Calculated properties

When RuBi2 [No. 58] is calculated with PET-OMat-S (machine-learned potential), the B_0 is 91 GPa.

When Ag2In2SnSb [No. 160] is calculated with DFT-r2SCAN, the B_0 is 59 GPa.

When SrRuSn3 [No. 107] is calculated with PET-OMat-S (machine-learned potential), the B_0 is 59 GPa.

We ran DFT-PBEsol on Nb3Ru5Ni4 [No. 47] and found that its B_0 is 268 GPa.